zincblende AlP [F-43m], substitutional Pb impurity at the Al site (PbAl) | DFT-r2SCAN (remark: this charge state isn't settled) | minimum Pb–P interatomic distance in charge state 0: 2.63 Å | off-center distance of the Pb dopant, charge state 0: 0.04 Å
InAl3P4 [P-43m], Pb on Al's site, an ordered alloy | DD-RSH-CAM | minimum Pb–P interatomic distance in charge state +1: 2.57 Å | off-center distance of the Pb dopant, charge state +1: 0.00 Å | minimum Pb–P interatomic distance in charge state -1: 2.75 Å | off-center distance of the Pb dopant, charge state -1: 0.17 Å
zincblende BP [F-43m], substitutional Pb impurity at the B site (PbB) | DD-RSH-CAM (remark: this charge state isn't settled) | minimum Pb–P interatomic distance in charge state +1: 2.33 Å | off-center distance of the Pb dopant, charge state +1: 0.07 Å | minimum Pb–P interatomic distance in charge state 0: 2.37 Å | off-center distance of the Pb dopant, charge state 0: 0.08 Å